formula  space group  system  functional  remark  result
N₂O* dissociation to N₂* + O* at the (0001) surface of cobalt  -  -  harmonic transition-state theory on optB88-vdW//rev-vdW-DF2  the same calculation in rev-vdW-DF2 missed its lab check on barriers  log10 of the forward rate constant in s⁻¹ (200 °C) 12.1; log10 of the forward rate constant in s⁻¹ (300 °C) 12.2; log10 of the forward rate constant in s⁻¹ (400 °C) 12.2; log10 of the backward rate constant in s⁻¹ (300 °C, per site at unit coverages) -13.9; log10 of the reaction probability per collision from the gas (300 °C) 0.0
amorphous In-Ga-Zn oxide (In:Ga:Zn = 5:1:6)  -  In atom (bonded to 5 O at 2.08 to 2.31 Å), defect-free, quenched sample 4  HSE06 on r2SCAN geometries  such values missed their lab check, which had only other elements; a learned potential made the glass; the sign means little, as η is near 1  quadrupole coupling C_Q of ¹¹⁵In -268 MHz
β-ZrF₄(100) with one extra ZrF₄ unit  -  reaction Zr* + PMe3(g) → Zr(PMe3)* at the added Zr atom (originally bonded to 6 F), 1.54 nm² supercell  rev-vdW-DF2//r2SCAN+rVV10  not checked against measurements; a state may be metastable  reaction energy of the ligand's uptake -1.30 eV
Al  Fm3̄m, No. 225  suspended (100)-oriented film, 2.99 nm in thickness,, thickness of 15 atomic planes  r2SCAN  this method missed its lab check on elements' work functions  work function 4.35 eV
the reaction Al(C2H5)2(acac)* → Al(C2H5)2* + acac* on Al/Sc-terminated Al3Sc(111)  -  acac: acetylacetonate  rev-vdW-DF2  this method missed its lab check; DFT didn't follow the whole path  activation barrier from the adsorbed reactant 0.49 eV; energy of the transition state relative to the gas-phase reactant -0.99 eV
GaN  P63mc  wurtzite structure, in tension along [10-10], other stresses relaxed  HSE06 on r2SCAN geometries  the same calculation in r2SCAN missed its lab check  ideal tensile strength (estimated at r2SCAN's peak strain) 40.2 GPa
amorphous InGaZnO4 (cooled at 3 K/ps)  -  O atom (bonded to 1 In, 1 Ga and 2 Zn at 1.93 to 2.20 Å), defect-free, quenched sample 2  r2SCAN with semicore states  such values missed their lab check; a learned potential made the glass  quadrupole coupling C_Q of ¹⁷O 2.04 MHz
amorphous AlN  -  one Ne atom, at one cell's bottleneck, in a ring of 4 Al and 4 N atoms, centred 1.85 Å from the nearest atom of the undisturbed glass, closest contact Ne to Al 1.99 Å  transition-state theory on r2SCAN+rVV10  not checked against measurements; a learned potential made the glass; bonds of the glass change; uncertain by an order of magnitude or more; a real film may be far more permeable  log10 of the permeability in mol/(m s Pa) (that cell's, dilute gas, 25 °C) -82.8; log10 of the permeability in mol/(m s Pa) (that cell's, dilute gas, 200 °C) -57.5; log10 of the permeability in mol/(m s Pa) (that cell's, dilute gas, 400 °C) -44.7
AlO* dissociation to Al* and O* on the W(110) surface  -  -  rev-vdW-DF2  this method missed its lab check  activation barrier from the adsorbed reactant 0.07 eV
MoF₅ + F channel of gas-phase MoF₆ dissociation  -  -  CCSD(T)//ωB97X-D3(BJ)  not checked against measurements; some of this molecule's thresholds have a large triples correction  bond dissociation energy at 0 K 3.70 eV
hexagonal wurtzite GaN having Zn on 6.25% of its cation sites and compensating vacancies on 2.08% of its N sites  -  fully relaxed, single Ga₄₅Zn₃N₄₇ SQS, single domain  r2SCAN+rVV10  -  clamped-ion piezoelectric constant e33 -0.82 C/m²; internal-strain part of the piezoelectric constant e33 1.64 C/m²; clamped-ion elastic constant C33 448 GPa
CTi  Fm3̄m, No. 225  Co hopping between interstitial positions  r2SCAN  not checked against measurements  migration barrier (in all three dimensions) 1.13 eV; solution energy at the highest saddle (against bulk Co) 6.74 eV